gaseous GaCl3(NCMe)⁺, doublet, cation of: (acetonitrile)trichlorogallium by ωB97X-D3(BJ) => minimum Ga–Cl distance between central atom and ligand 2.078 Å, longest Ga–Cl distance from the central atom to a ligand 2.217 Å, r(Ga-N) 1.961 Å, smallest Cl–Ga–Cl bond angle 74 °, maximum Cl-Ga-Cl angle 127 °, smallest angle between Ga–Cl and Ga–N bonds at the same Ga atom 106 °